DFT results

The Zn$_\text{Ga}$–Sc$_\text{Ga}$ complex in α-GaN (charge 0, spin 1/2, about Cs symmetry, nucleus: Ga with 4 N at 1.91 to 1.95 Å, 3.82 Å from the atom with the most spin, mean of 2 alike) was studied in r²SCAN on HSE06 geometries (remark: the isotropic part lacks core polarization; in a test radical the isotropic part was over 25% off the all-electron value), where its isotropic hyperfine parameter a(⁶⁹Ga) equals -19.8 MHz and its axial hyperfine coupling constant b of ⁶⁹Ga (with A∥ = a + 2b) equals -0.49 MHz.
Cl on O's site next to Zn on Ga's site in beta-Ga2O3 (C2/m) (charge +1, spin 1/2, on the Ga site with 4 O at a mean 1.84 Å and the O site with 3 Ga at a mean 1.91 Å, about C1 symmetry, nucleus: Ga with 4 O at 1.82 to 1.90 Å, 1.9 Å from the atom with the most spin) was studied in r²SCAN on HSE06 geometries (remark: the isotropic part lacks core polarization; in a test radical the isotropic part was over 25% off the all-electron value), where its isotropic hyperfine parameter a(⁶⁹Ga) equals -58.6 MHz and its axial hyperfine coupling constant b of ⁶⁹Ga (with A∥ = a + 2b) equals -1.10 MHz.